DFT results

With r2SCAN on HSE06 geometries, we obtain for a vacancy of C next to a vacancy of Si in 3C-SiC in F-43m (3C polytype, charge +1, spin 3/2, about C3v symmetry, nucleus: Si with 3 C at 1.86 to 1.87 Å, 3.78 Å from the atom with the most spin, mean of 3 alike) (remark: a state with opposed spins is lower; not HSE06's ground state) a net spin within the atom's Voronoi cell of 0.012 electrons.

Calculations on Mg on Si's site next to interstitial F in alpha-quartz SiO2 in P3221 (charge -2, spin 1/2, about C1 symmetry, nucleus: Si with 4 O at 1.59 to 1.62 Å, 3.25 Å from the atom with the most spin) with r2SCAN on HSE06 geometries yield a net spin within the atom's Voronoi cell of -0.001 electrons.

With DD-PBE0 on HSE06 geometries, we obtain for N on O's site next to interstitial F in monoclinic HfO2 in P21/c (charge -1, spin 1/2, on the O site with 3 Hf at a mean 2.08 Å, about C1 symmetry, nucleus: Hf with 6 O at 2.04 to 2.27 Å and 1 N at 2.15 Å, 2.15 Å from the atom with the most spin) (remark: this charge is never the stable one) a net spin within the atom's Voronoi cell of -0.006 electrons.

Calculations on Mg on Si's site in β-Si3N4 in P63/m (charge -1, spin 1/2, about Cs symmetry, nucleus: Si with 4 N at 1.72 to 1.74 Å, 1.74 Å from the atom with the most spin, mean of 2 alike) with DD-PBE0 on HSE06 geometries yield a net spin within the atom's Voronoi cell of 0.004 electrons.

Calculations on a substitutional tantalum dopant in silicon (charge 0, spin 1/2, about D2d symmetry, nucleus: Si with 3 Si at 2.35 Å and 1 Ta at 2.51 Å, 2.51 Å from the atom with the most spin, mean of 4 alike) with PBEsol on HSE06 geometries yield a net spin within the atom's Voronoi cell of 0.029 electrons.

Calculations on a vacancy of In in bixbyite In2O3 in Ia-3 (charge +1, spin 1, on the In site with 6 O at a mean 2.19 Å, about C1 symmetry, nucleus: O with 1 O at 1.31 Å and 1 In at 2.47 Å, 3.66 Å from the atom with the most spin, mean of 2 alike) with r2SCAN on HSE06 geometries (remark: a lower, rearranged state exists; the state is in doubt) yield a net spin within the atom's Voronoi cell of 0.467 electrons.

With r2SCAN on HSE06 geometries, we obtain for interstitial In in zinc-blende InP in F-43m (charge +2, spin 1/2, about Td symmetry, nucleus: In with 4 P at 2.54 to 2.64 Å, 5.26 Å from the atom with the most spin, mean of 4 alike) a net spin within the atom's Voronoi cell of 0.056 electrons.

Calculations on O on C's site next to a vacancy of C in C in Fd-3m (charge -2, spin 1, about Cs symmetry, nucleus: C with 4 C at 1.54 to 1.55 Å, 5.14 Å from the atom with the most spin, mean of 2 alike) with r2SCAN on HSE06 geometries yield a net spin within the atom's Voronoi cell of 0.028 electrons.